Formula  Space group  System  Theory  Remark  Substitution energy [eV]
Bi<sub>5</sub>SbTe<sub>9</sub>  P3m1  Sn<sub>Bi</sub> (site 4 of 5), on 1 of 15 sublattice sites  LDA  doubtful: it includes the strain energy of another functional's geometry  0.14
cadmium zinc telluride (Cd<sub>4</sub>Zn<sub>3</sub>Te<sub>7</sub>)  R3m  Tl<sub>Cd</sub> (site 1 of 4), on 1 of 12 sublattice sites  SOGGA  doubtful: it includes the strain energy of another functional's geometry  1.14
strontium tantalum oxide (SrTa<sub>4</sub>O<sub>11</sub>)  P6<sub>3</sub>22  Pd<sub>Ta</sub> (site 1 of 2), on 1 of 8 sublattice sites  r2SCAN  -  11.66
BaCuSi  P-6m2  Mn substituting for Cu, 1 in 12  PET-OMat-S (machine-learned potential)  -  0.49
MgO (magnesia)  -  Cr<sub>Mg</sub>, on 1 of 27 sublattice sites  r2SCAN+rVV10  -  3.08
MgHfCu4  F-43m  Co substituting for Cu, 1 in 16  MS-B86bl  doubtful: it includes the strain energy of another functional's geometry  0.18
La<sub>2</sub>Ni<sub>2</sub>GeSi  P4mm  Cu<sub>Si</sub>, on 1 of 4 sublattice sites  r2SCAN+rVV10  -  1.75
intermetallic Rh<sub>7</sub>Sn  Fm-3m  Pb<sub>Sn</sub>, on 1 of 4 sublattice sites  HSE06  -  1.46
platinum boride (Pt<sub>2</sub>B)  P6<sub>3</sub>/mmc  Ga<sub>Pt</sub>, on 1 of 16 sublattice sites  HSE06  -  -0.71
indium gallium aluminum antimonide (InGa<sub>2</sub>Al<sub>3</sub>Sb<sub>6</sub>)  Cm  Hg<sub>Ga</sub> (site 2 of 2), on 1 of 6 sublattice sites  PBEsol+D3(BJ)  doubtful: it includes the strain energy of another functional's geometry  0.78
fluorite-type CoSi2  Fm-3m  Ti substituting for Co, 1 in 8  PET-OMat-S (machine-learned potential)  -  1.19
B2 VRu  -  Sb<sub>V</sub>, on 1 of 16 sublattice sites  r2SCAN  -  -0.30
copper(II) molybdate-III  -  Al<sub>Cu</sub>, on 1 of 4 sublattice sites  HSE06  not the ground state; doubtful: it includes the strain energy of another functional's geometry  -4.72
Sr<sub>2</sub>CuO<sub>3</sub> (distrontium copper trioxide)  Immm  Rh<sub>Sr</sub>, on 1 of 10 sublattice sites  PBEsol  doubtful: the cells may differ in a second way, such as a distortion that only some of them made, so their differences needn't come from the stated change  6.11
indium gallium arsenide (InGa<sub>2</sub>As<sub>3</sub>)  C222<sub>1</sub>  Pb<sub>In</sub>, on 1 of 4 sublattice sites  PET-OMAD-S+D3(BJ) (machine-learned potential)  -  1.12
Ag<sub>3</sub>SiTe<sub>4</sub>  I-42m  Se<sub>Te</sub>, on 1 of 16 sublattice sites  r2SCAN  -  -0.30
SnGe3Te4  Pm  Cu substituting for Ge (site 2 of 3), 1 in 12  PET-OMat-S (machine-learned potential)  doubtful: it includes the strain energy of another functional's geometry  0.28
SrHI (strontium hydride iodide)  -  S<sub>I</sub> in a sheet, on 1 of 8 sublattice sites  HSE06  -  1.95
InAl2P3  Cc  S substituting for P (site 3 of 3), 1 in 24  PBEsol  -  0.12
In5AlN2As4  P3m1  Si substituting for As (site 1 of 4), 1 in 12  r2SCAN  -  1.52
Mg2Si  P-62m  Al substituting for Si (site 2 of 2), 1 in 18  LDA  doubtful: it includes the strain energy of another functional's geometry  0.66
intermetallic RhCu<sub>2</sub>Al<sub>3</sub>  P4/mmm  Pb<sub>Al</sub> (next to 6 Al, 4 Cu and 4 Rh), on 1 of 12 sublattice sites  r2SCAN+SOC  -  3.10
yttrium scandium boride (YScB<sub>4</sub>)  P6/mmm  Hf<sub>Y</sub>, on 1 of 9 sublattice sites  r2SCAN  -  -0.91
Ca3Al2Si2  C2/m  Zn substituting for Al, 1 in 10  PET-OMat-S (machine-learned potential)  -  -0.02
B2 PdAl  -  vanadium substituting for Al, on 1 of 16 sublattice sites  r2SCAN+D3(BJ)-ATM  doubtful  1.47
Ti6Pb2O  P-3m1  Ge substituting for Pb, 1 in 6  HSE06  doubtful: it includes the strain energy of another functional's geometry  -1.08
ordered In<sub>0.375</sub>Al<sub>0.625</sub>P  R3m  Ni<sub>Al</sub> (site 4 of 5), on 1 of 20 sublattice sites  PBEsol  doubtful  2.29
intermetallic V<sub>7</sub>Al  R-3m  Zn<sub>Al</sub>, on 1 of 4 sublattice sites  r2SCAN+D3(BJ)  doubtful: it includes the strain energy of another functional's geometry  0.63
intermetallic CoNi<sub>3</sub>Cu<sub>4</sub>  P-4m2  Mn<sub>Co</sub>, on 1 of 4 sublattice sites  r2SCAN  -  -0.85
TaAs  I41md  Ca substituting for Ta, 1 in 18  r2SCAN  -  1.08
chalcopyrite copper gallium disulfide  -  Rh<sub>Ga</sub>, on 1 of 8 sublattice sites  MACE-MPA-0 (machine-learned potential)  -  1.87
GaAl<sub>2</sub>PSb<sub>2</sub>  Cm  Te<sub>P</sub>, on 1 of 6 sublattice sites  r2SCAN+SOC  doubtful: it includes the strain energy of another functional's geometry  1.27